Simulation summary

Compound; Symmetry; System; Method; Remark; Result
YScZnIn(110) surface; F-43m; film 7.5 angstroms in thickness; HSE12s; -; density of states within about 0.2 eV of the Fermi energy 0.760 states/eV per atom
RuIr3; Pm-3m; (111) surface, 4.4 Å film; r2SCAN+SOC; doubtful; density of states within about 0.2 eV of the Fermi energy 1.528 states/eV per atom
LaCu2P2; P-3m1; -; HISS; -; density of states within about 0.2 eV of the Fermi energy 0.443 states/eV per atom
NiAu2Sn4; C2/m; (001) surface, 5.8 Å film; HSE06; doubtful; density of states within about 0.2 eV of the Fermi energy 0.373 states/eV per atom
Sc₅Pt₄Sn(101) surface; P4/mmm; film 12.8 angstroms in thickness; LDA; doubtful; density of states within about 0.2 eV of the Fermi energy 0.712 states/eV per atom
Ag₄ZnIn₂(001) surface; C2/m; film 14.6 angstroms in thickness; SG4; doubtful; density of states within about 0.2 eV of the Fermi energy 0.310 states/eV per atom
RuIr₅(110) surface; P4/mmm; film 5.7 angstroms in thickness; r²SCAN; doubtful; density of states within about 0.2 eV of the Fermi energy 1.220 states/eV per atom
Sc₅HfZn₆; -; (010) film, around 14 Å thick, {110} surface in the parent cubic setting, substitutional Lu on the outermost Sc sites; HSEsol; -; density of states within about 0.2 eV of the Fermi energy 0.721 states/eV per atom
TiPd3Zn2; P4/mmm; (101) surface, 11.0 Å film; BEEF-vdW; -; "density of states within about 0.2 eV of the Fermi energy 0.602 states/eV per atom; spin polarization P close to the Fermi level 13.88 %; largest atomic spin magnetic moment 0.692 Bohr magnetons"
WAgCu; -; (100) film, approximately 11 Å thick, with Ru on the outermost Ag sites; AM05; -; density of states within about 0.2 eV of the Fermi energy 0.682 states/eV per atom
TlCuF₃(100) surface; I4/mcm; film 5.9 angstroms in thickness; r²SCAN; doubtful; density of states within about 0.2 eV of the Fermi energy 0.236 states/eV per atom
Pd2NiAu; R-3m; (10-10) surface, 4.0 Å film; HISS; -; "density of states within about 0.2 eV of the Fermi energy 0.292 states/eV per atom; spin polarization P close to the Fermi level -7.46 %; largest atomic spin magnetic moment 1.565 Bohr magnetons"
PuCoC₂; Amm2; -; r²SCAN; -; "density of states within about 0.2 eV of the Fermi energy 0.590 states/eV per atom; average Fermi velocity 1.429 10⁵ m/s; spin polarization P close to the Fermi level 65.90 %; largest atomic spin magnetic moment 4.784 Bohr magnetons"
CaRhSb₂(100) surface; P4/nmm; film 8.6 angstroms in thickness; vdW-DF3-opt1; doubtful; density of states within about 0.2 eV of the Fermi energy 0.312 states/eV per atom
MgLa₂Y(100) surface; I-4m2; film 12.3 angstroms in thickness; HSE06; -; density of states within about 0.2 eV of the Fermi energy 1.074 states/eV per atom
Ag₄Cu(001) surface; P4/nmm; film 19.1 angstroms in thickness; PBEsol; -; density of states within about 0.2 eV of the Fermi energy 0.286 states/eV per atom